BEEF-vdW on rev-vdW-DF2 geometries predicts that an ordered monolayer of the carboxylic acid C7H6O2 (R-COOH → RCOO* + ½ H2, R = phenyl) on bare Cu(111) surface (remark: this kind of calculation missed its lab check) has a packing density with the lowest energy per molecule (out of 3.64, 4.55 and 5.21) of 4.55 molecules/nm².
BEEF-vdW on rev-vdW-DF2 geometries gives an ordered monolayer of the phosphonic acid C8H19O3P (R-PO(OH)2 → RPO3* + H2, R = octyl) on bare Mo(110) surface (remark: this kind of calculation missed its lab check) a packing density with the lowest energy per molecule (out of 3.58, 4.09 and 4.77) of 3.58 molecules/nm².
rev-vdW-DF2 predicts that an ordered monolayer of the alcohol C8H18O (R-OH → RO* + H*, R = octyl, H* on a surface anion) on clean (0001) facet of α-phase Al2O3 (remark: this kind of calculation missed its lab check; at one density or more, protons moved, so the layer isn't quite the equation's product; at one density or more, a surface atom has sunk, which raises the work function, and another form may be as low) has a packing density with the lowest energy per molecule (out of 2.56, 3.41 and 5.11) of 3.41 molecules/nm².
rev-vdW-DF2 predicts that an ordered monolayer of the carboxylic acid C3H6O2 (R-COOH → RCOO* + H*, R = ethyl, H* on a surface anion) on clean monoclinic HfO2(-111) (remark: this kind of calculation missed its lab check) has a packing density with the lowest energy per molecule (out of 2.29 and 4.58) of 2.29 molecules/nm².